compound  space group  theory  work function [eV]
Cu13Ge2(2-10)  P-1  r²SCAN  4.84